- monoclinic Ni₂InF₈ (C2/m): rVV10 (remark: not the ground state) magnetic moment 0.27 μB/atom
- hexagonal Mn₂N (P6₃/mmc), (0001)-plane biaxial strain: +1.2%: OFR2 density of states within about 0.2 eV of the Fermi level 0.837 states/eV per atom, energy relative to the unstrained cell 4.508 meV/atom, mean in-plane stress, positive in tension 7.475 GPa
- cubic SrAgRhH₆ (F4̄3m): r²SCAN (remark: without LO-TO splitting) highest zone-center phonon 1928 cm-1
- rhombohedral AlSiTe (R3̄m), under +4.5% shear between [11̄00] and [0001]: r2SCAN+rVV10 lowest optical phonon at the zone centre (negative if imaginary) 43.36 cm⁻¹, mean lattice thermal conductivity at 300 K 20.91 W/(m K), lattice thermal conductivity across the c axis at 300 K 29.97 W/(m K), lattice thermal conductivity along the c axis at 300 K 2.783 W/(m K), mean lattice thermal conductivity at 300 K with a single isotope of each element 23.35 W/(m K)
- BaRh2Cd (R-3m): PET-OMat-S (machine-learned potential) (remark: without LO-TO splitting) highest zone-center phonon 201 cm-1
- trigonal Be₄CdZn₃S₈ (P3m1): r²SCAN (remark: without LO-TO splitting) highest zone-center phonon 639 cm-1
- trigonal Nb₂CuCS₂ (P3m1), (112̄0)-plane biaxial strain: -1.5%: PET-OMat-S (machine-learned potential) (remark: without LO-TO splitting) highest zone-center phonon 611 cm-1
- orthorhombic Nb₂Rh₄ZnHg (Cmmm): HSE calculated band gap 0.00 eV
- tetragonal ZrGeSb (P4/nmm), +1% axial strain in the [001] direction: DFT-LDA density of states within about 0.2 eV of the Fermi level 0.348 states/eV per atom, energy relative to the unstrained cell 1.285 meV/atom, uniaxial stress, positive in tension 1.917 GPa
- orthorhombic SrAgAsO₄ (Cmcm): r²SCAN static dielectric constant 10.0
- trigonal InGa₃N₃As (P3m1): PET-OMat-S (machine-learned potential) volume 15.4 Å³/atom
- LaPtP (P-6m2): TPSS density of states within about 0.2 eV of the Fermi level 0.404 states/eV per atom, mean Fermi velocity 3.412 10⁵ m/s